DFT results

Task: estimate the r2SCAN+rVV10 result for the point defect Cr_{Co} in stannite copper cobalt tin sulfide (1 in every 4 substituted) (remark: doubtful: it includes the strain energy of another functional's geometry).
Answer: substitution energy 0.02 eV

Q: What does MACE-MPA-0 (machine-learned potential) give for cubic ordered Sr0.5Ca0.5SnO3 [Fm-3m] (remark: doubtful: the cell and its end members may not have kept one structure)?
A: The energy of mixing from CaSnO3 and SrSnO3 in the Pm-3m structure is 1.607 meV/atom.